Simulation summary

1. yttrium lutetium oxide (YLuO3) (R3c), neutral Y-on-Lu antisite, 30-atom cell, from the pure elements: r²SCAN+rVV10 ΔEf 0.03 eV
2. Sc2MoGa5 (I4mm), neutral Mo-on-Ga antisite (10-fold site), 32-atom cell, from the pure elements: HSE06 (remark: doubtful: it includes the strain energy of another functional's geometry) ΔEf 0.68 eV
3. HfCo2CSi (Cmcm), neutral C interstitial, 30-atom cell, from the pure elements: SevenNet-0 (machine-learned potential) ΔEf 1.89 eV
4. manganese mercury selenide (MnHgSe2) (P63/mmc), neutral Se vacancy, 32-atom cell, from the pure elements: r2SCAN ΔEf 1.10 eV
5. Mg-Y-Ir-Pt compound Mg3Y3IrPt2 (P31m), neutral Mg-on-Y antisite, 27-atom cell, from the pure elements: r2SCAN ΔEf 0.97 eV
6. manganese ditelluride (MnTe2) (Cmcm), neutral Te vacancy, 24-atom cell, Te-rich: rVV10 ΔEf 0.53 eV
7. WTa2CN2 (P3m1), neutral N vacancy (next to 6 Ta), 24-atom cell, from the pure elements: PET-OMAD-S (machine-learned potential) ΔEf 3.99 eV
8. La-Cu-In compound LaCu4In (F-43m), neutral La-on-Cu antisite, 24-atom cell, from the pure elements: HSE06 (remark: doubtful: it includes the strain energy of another functional's geometry) ΔEf 3.08 eV
9. WMoS4, neutral Mo vacancy in a sheet, 24-atom cell, from the pure elements: HSE06 ΔEf 7.96 eV
10. Nb-Rh-Au compound Nb2RhAu2 (Immm), neutral Nb-on-Au antisite, 35-atom cell, from the pure elements: N12 (remark: doubtful: it includes the strain energy of another functional's geometry) ΔEf 0.55 eV
11. ordered CdSnP0.5Sb1.5 (C2), neutral P vacancy, 32-atom cell, from the pure elements: HSE06 (remark: doubtful: it includes the strain energy of another functional's geometry) ΔEf 1.70 eV
12. ordered Ga0.8Al0.2P0.8As0.2 (I-4), neutral interstitial F atom, 30-atom cell, from the pure elements: LDA (remark: doubtful: it includes the strain energy of another functional's geometry) ΔEf -1.67 eV